DFT results

## Li2MnInF7 (Imma)
PBE+U results
ΔEf: -2.9 eV/atom